First-principles data

| compound | symmetry | case | theory | remark | result |
|---|---|---|---|---|---|
| VOBr2 | Immm | ferromagnetic (001) sheets with alternating magnetization | rev-vdW-DF2 | - | mean atomic volume 20.9 Å³/atom |
| NbZrN2 | P-6m2 | on the lattice of HfZrN2 | PBEsol | doubtful | Fermi velocity averaged over the Fermi surface 4.107 10⁵ m/s |
| AuGaTe2 | I-42d | - | TM | - | mean atomic volume 29.4 Å³/atom |
| ordered InP0.4As0.6 | I-4m2 | - | GFN1-xTB (tight binding) | - | mean atomic volume 27.4 Å³/atom |
| NiIr4Ru | Amm2 | - | vdW-DF | - | calculated band gap 0.00 eV |
| AlScPAs | Cm | - | r2SCAN | - | E_onset (α = 10 μm⁻¹) 1.459 eV; R(589 nm) 44.17 %; optical constant n at 589 nm 4.469; optical extinction coefficient at a wavelength of 589 nm 1.451; optical constant n at 193 nm 1.519; optical extinction coefficient at a wavelength of 193 nm 2.316 |
| Mn2V6Zr | C2/m | - | rMS-RPBEl | - | N(E) within ~0.2 eV of E_F 1.052 states/eV per atom |
| BaCa3Se4 | I4/mmm | - | r2SCAN | - | mean atomic volume 29.2 Å³/atom |
| RuNb2Cr2N5 | Imm2 | - | MACE-MPA-0 (machine-learned potential) | without LO-TO splitting | top zone-centre optical mode 459 1/cm |
| Bi3Ba7N2 | I4/mmm | - | SevenNet-l3i5 (machine-learned potential) | - | mean atomic volume 38.4 Å³/atom |
| Al6Ru5 | Immm | - | HSE06 | - | N(E) within ~0.4 eV of E_F 0.384 states/eV per atom |
| Zn2Cd2SSeTe2 | Amm2 | -2.4% biaxial strain in the (001) plane, other dimensions held | HSE06@PBE | - | calculated band gap 1.40 eV |